Compound, Symmetry, System, Method, Remark, Result
MgIrP, "P31m, No. 157", "neutral P monovacancy (V_{P}) (next to 6 Ir and 3 Mg), 27-atom cell, from the pure elements", PBEsol, -, formation energy 0.16 eV
Mn6Ge2P, "P-62m, No. 189", "neutral Mn-on-Ge antisite defect (Mn_{Ge}), 27-atom cell, from the pure elements", r2SCAN, -, formation energy 2.41 eV
InGa3S6, "P1, No. 1", -, r2SCAN, -, hole mass (harmonic mean over directions) 0.938 m_e; median energy of the optical transitions 6.331 eV
LiYS2, "I41/amd, No. 141", "neutral Li-on-Y antisite defect (Li_{Y}), 32-atom cell", r2SCAN+D3(BJ), "doubtful: the moment doesn't fit the electron count, so bands are partly filled on this k-mesh", calculated widest gap near the Fermi level 2.441 eV; calculated gap between filled and empty levels 0.000 eV
B4PAs2Sb, Pmm2, "S substituting for P, 1 in 8", PBEsol, -, calculated widest gap near the Fermi level 0.329 eV; calculated gap between filled and empty levels 0.000 eV
TaPd2, "Immm, No. 71", "substitutional W impurity at the Pd site (W_{Pd}), 1 in 18", OFR2, -, density of states within about 0.4 eV of the Fermi level 0.666 states/eV per atom
MgO2, Pa-3, "(110) surface, 3.4 Å film", HSE06, -, electron affinity 2.00 eV
hexagonal Na3P, P63/mmc, "neutral Na vacancy (9-fold site), 24-atom cell", PBEsol, "doubtful: the moment doesn't fit the electron count, so bands are partly filled on this k-mesh", net spin moment of the cell 0.900 μB; largest spin moment on one atom 0.114 μB